Computed values

At the r2SCAN level, an O atom (neighbours Ga at 1.77 Å (which has 3 O), Zn at 1.96 Å (4 O), Zn at 2.02 Å (4 O); 1.86 Å from the defect) at an O vacancy (charge +2; the missing O was bonded to 1 Ga and 2 Zn; nearest metals Zn at 2.0 Å, Ga at 2.0 Å, Zn at 2.5 Å, Zn at 3.2 Å and Ga at 3.2 Å) in amorphous gallium zinc oxide with an atomic Ga:Zn ratio of 1:5 (remark: such values missed their lab check; a learned potential made the glass) shows a C_Q(¹⁷O) of 5.10 MHz and a η$_Q$ of 0.49.

According to transition-state theory on r2SCAN+rVV10, the etch step (*Si)2(*SiI)SiI + HI(g) → (*Si)(*SiI)SiI2 + *SiH (HI breaking the Si-Si back bond) on (2×1)-reconstructed Si(100) surface with each dimer atom capped by a single I (1.18 nm² cell) (remark: this method missed its lab check on barriers; a lower path may exist; includes the strain of a crowded layer) has a log10 of the reaction rate per free site in s⁻¹ from the gas phase at 1 Torr and 25 °C of -45.0, a log10 of the reaction rate per free site in s⁻¹ from the gas phase at 1 Torr and 250 °C of -24.7, a log10 of the reaction rate per free site in s⁻¹ from the gas phase at 1 Torr and 600 °C of -13.7, a log10 of the rate constant in s⁻¹ for reaction from the adsorbed state at 25 °C of -38.8 and a log10 of the rate constant in s⁻¹ for reaction from the adsorbed state at 250 °C of -17.1.

According to r2SCAN-D4//PBE0-D3(BJ), the gas-phase reaction Al(dmap)I2 → Al(dmap)I + I (dmap: 1-dimethylamino-2-propoxide) (remark: not checked against measurements) has a Δ$_r$H(298 K) of 351.9 kJ/mol.

According to ωB97M-V/SMD//B3LYP-D4, the fourth transition state in the aqueous oxidation of the Ge-Te bond of GeH2(OH)-TeGeH3 (a cluster model of GeTe) by H2O2 (3 further explicit waters, etchant at 1 mol/L, multistep oxidation; at this point: 2 H transfers) has a Wiberg bond index of the Ge–Te bond to the leaving group of 0.83, an intrinsic atomic orbital partial charge on the central germanium atom of 0.80 e and an IAO charge on the leaving Te of 0.89 e.

At the r2SCAN level, an O atom (bonded to 2 In and 2 Zn; 3.85 Å from the defect) at interstitial H (charge +1; as a hydroxyl; nearest metals Zn at 2.4 Å, In at 2.7 Å, Ga at 2.8 Å, In at 2.8 Å and Zn at 3.0 Å) in amorphous In-Ga-Zn-O (In:Ga:Zn = 5:1:3) (remark: not checked against measurements; a learned potential made the glass; without the cell's charged background, about 0.2 eV higher per unit of positive charge; with the core hole its sign may differ) shows an initial-state O 1s core-level binding energy shift relative to the O average in the defect-free film of 0.49 eV and an initial-state O 1s core-level binding energy shift relative to the same atom in the defect-free structure of 0.30 eV.

According to rev-vdW-DF2, Ni(CH$_2$CHCH$_2$)(ads) → Ni(ads) + CH$_2$CHCH$_2$(ads) on NiSi(111) with mixed Ni/Si termination (remark: this method puts whole depositions too far uphill) has a reaction energy E$_{rxn}$, non-interacting separate adsorbates of -0.61 eV.

At the RPBE-D3//r2SCAN+rVV10 level, CF$_4$ on AlN(0001), top Al atoms three-quarters NH$_2$-terminated and one-quarter NH$_3$-terminated (coverage 1.00 per nm², intact) (remark: not checked against measurements; the slab has an unscreened polarization field) shows an adsorption energy (negative if bound) of -0.13 eV.

At the HSE06 on r2SCAN geometries level, an O atom (neighbours Zn at 1.94 Å (which has 4 O), Zn at 2.00 Å (4 O), Zn at 2.01 Å (4 O), Zn at 2.04 Å (4 O); 2.44 Å from the defect) at interstitial H (charge 0; as H on metal; nearest metals Zn at 1.7 Å, Zn at 1.8 Å, Zn at 2.9 Å, Zn at 3.2 Å and Zn at 3.2 Å) in amorphous indium zinc oxide with an atomic In:Zn ratio of 1:5 (remark: a learned potential made the glass; this form is never the stable one in HSE06) shows a ¹⁷O a$_{iso}$ of -52.0 MHz, a principal ¹⁷O hyperfine coupling constant of smallest magnitude of -20.0 MHz, an intermediate-magnitude ¹⁷O A-tensor principal component of -20.0 MHz and a largest-magnitude ¹⁷O A-tensor principal component of -114 MHz.